PBEsol predicts that zinc blende ZnS [F-43m, no. 216] has a relative energy E_rel (reference: P63mc structure) of -0.74 meV atom⁻¹.
PBE+D3(BJ) gives ordered WS0.5Se1.5 [P-3m1, no. 164] a ΔHf of -0.7 eV/atom.